DFT results

When aqueous-phase scission of the tungsten–oxygen bond in WO$_{2}$(OH)-OWO$_{2}$OH (a molecular model for WO$_{3}$) by the OH⁻ ion (6 extra explicit H2O, [etchant] = 1 M, hydrolysis pathway) is calculated with PBE0-D3(BJ)/SMD//B3LYP-D4 (remark: this method missed its lab check; the change with temperature is unreliable; the metal has fewer neighbors than in many solids, so may react far more easily than its film; the metal may hold too few waters; ωB97M-V's barriers on metals are below measured ones; forms with a further bridge, which can be much lower, were left out), the log10 of the Eyring rate per bond in s⁻¹ (80 °C, 1 mol/L of etchant) is 6.2. When Ru at the Σ3 (112)[1-10] symmetric tilt grain boundary in fcc Rh (substituting for Rh, 2.83 solute atoms per nm²) is calculated with r2SCAN (remark: the solute's site lies off the boundary plane), the shortest Ru-Rh distance is 2.62 Å, the Bader charge of the Ru solute is 0.23 e and the expansion normal to the boundary, relative to the clean one is -0.01 Å. We ran RPBE//r2SCAN+rVV10 on the removal of one surface atom as NH3(g) on initially bare ZrN(100), after adsorbing 7.2 H per nm² (0.84 nm² cell) (remark: not checked against measurements; a rebuilt layer, which a real surface needn't reach; an upper bound) and found that its removal energy (at the easiest site found, with any ligands taken from the surface) is 1.60 eV. When Al on Ge's site in alpha-quartz GeO2 (P3121) (charge 0, spin 1/2, about C1 symmetry, nucleus: O with 1 Al at 1.72 Å and 1 Ge at 1.72 Å, 2.68 Å from the atom with the most spin) is calculated with HSE06 (remark: HSE06, which gave the structure, may spread the hole too far), the principal ¹⁷O hyperfine value (smallest in size) is 5.35 MHz, the principal ¹⁷O hyperfine value (middle in size) is 5.43 MHz, the principal ¹⁷O hyperfine value (largest in size) is -57.0 MHz and the core-polarization part of the isotropic ¹⁷O hyperfine coupling is 17.5 MHz.